We ran r2SCAN+rVV10 on C8H2O4Cl4 (P2_1/c, #14) and found that its VB1–VB2 splitting is 0.00 eV.
We ran r²SCAN on Pa2Os3Si (R-3m) and found that its real part of the dielectric constant at a wavelength of 633 nm is 1.4 and its imaginary part of the dielectric function at 633 nm is 36.
We ran HSE on SrY4Se6 (Cmcm, #63) and found that its calculated band gap is 0.00 eV.
When Sr3Fe2IrO9 (C2/m, #12) is calculated with r2SCAN+U, the electron m* at 9° relative to the c axis is 0.58 m_e and the m_e* at 9° from the (100) plane normal is 1.3 m_e.
We ran r²SCAN on D023 MnPd3 and found that its partial DOS of Mn 3d states at E_F per eV and Mn atom is 0.17 and its partial DOS of Pd 4d states at E_F per eV and Pd atom is 0.82.
When LaYRh2Ge4 (Immm, #71) is calculated with r²SCAN, the imaginary dielectric function ε_2 (interband only) at 3 eV is 13 and the imaginary dielectric function ε_2 (interband only) at 5 eV is 11.
When Ru2RhGa3 (Cmmm, #65) is calculated with r²SCAN, the cell volume per atom is 13.5 Å³/atom.
We ran r²SCAN on Ti2FeNiSb2 (R3m, #160) and found that its elastic stiffness C11 is 249 GPa, its elastic stiffness C12 is 94.3 GPa, its elastic stiffness C13 is 94.9 GPa, its elastic stiffness C33 is 252 GPa, its elastic stiffness C44 is 85.0 GPa and its elastic stiffness C14 is 9.5 GPa.